DFT results

Task: estimate the transition-state theory on HSE06-D3(BJ)//r2SCAN+rVV10 result for the reaction Si-H* + MgCp2 → Si-Mg(C5H5)* + CpH (ligand exchange on a hydrogen-ended surface) on (111) face of silicon with one hydrogen atom chemisorbed on every outermost atom (1.15 nm² supercell) (remark: not checked against measurements).
Answer: log10(k/s⁻¹) from the adsorbed state at 100 °C -6.3, log10(k/s⁻¹) from the adsorbed state at 200 °C -2.3, log10(k/s⁻¹) from the adsorbed state at 300 °C 0.4 and log10(k/s⁻¹) from the adsorbed state at 400 °C 2.3